Simulation summary

| crystal | case | functional | remark | barrier to pass through the sheet from its physisorption well on the way in from above [eV] |
|---|---|---|---|---|
| single CH4 molecule on free-standing monolayer hexagonal BN with a four-ring, pyrene-like nanopore of 16 missing atoms, rimmed by 10 atoms each with one H | relaxed defect has inequivalent sides, one taken as the top | RPBE-D3(0) on r2SCAN+rVV10 geometries | r2SCAN+rVV10 missed its lab check on the few such cases measured; the top lies outside the opening, and another way may avoid it; partly strain, at r2SCAN+rVV10's lattice constant | 0.046 |